trigonal Rb<sub>2</sub>TeO<sub>3</sub> [No. 147] by r²SCAN with independent particles and HSE06's gap, where absorption reaches 1 per μm (remark: by direct transitions alone, 0.18 eV above the indirect gap) => photon energy at α = 1 × 10⁴ cm⁻¹ 4.96 eV
rhombohedral GaRhO<sub>3</sub> [No. 148], gap: HSE06, wavelength: 589, thickness: 500 by r²SCAN with independent particles and HSE06's gap, where absorption reaches 1 per μm (remark: by direct transitions alone, 0.04 eV above the indirect gap) => photon energy at α = 1 × 10⁴ cm⁻¹ 3.39 eV
LaSbN2 [C2/c] by r²SCAN+rVV10 with independent particles and HSE06's gap, where absorption reaches 1 per μm (remark: by direct transitions alone, 0.84 eV above the indirect gap) => photon energy at α = 1 × 10⁴ cm⁻¹ 2.02 eV